Computed values

Si hopping along Si¹⁺-O-Si³⁺ at a Si(110)/SiO2 interface, model C (across 29: Si-O-Si 144°) at +3.2% strain by r²SCAN (CP2K, relaxed) => formation energy E_f relative to the atom in bulk crystalline Si 2.16 eV, migration energy barrier 2.16 eV